DFT results

| Compound | Space group | System | Theory | Result | measured |
|---|---|---|---|---|---|
| chalcopyrite MgN2Si | - | temperature: 300, grain: 20, mass of: Si, mass: 72.6 | Boltzmann equation in r2SCAN+rVV10, with Si's mass set to 72.6 | mean lattice thermal conductivity in grains of 20 nm at 300 K by the Boltzmann equation in r2SCAN, with one element's mass changed 13.35 W/(m K) | - |
| Al2O3 (aluminum oxide) | C2/m | - | DFT-r2SCAN | shear modulus 53 GPa; Young's modulus 145 GPa | Al2O3 (corundum, R-3c): shear modulus = 163 GPa (polycrystal, 298 K), Young's modulus = 380 GPa (synthetic) |